Computed values

Compound & Space group & System & Method & Vacuum work function [eV] \\
\hline
(100) PdZrSb$_{2}$ surface & P4/nmm, no. 129 & 4.2 Å film & r²SCAN+SOC & 4.17 \\
PdNi3B2 & Fmm2 & (110) surface, 7.5 Å film & hybrid DFT (HSE06) & 4.89 \\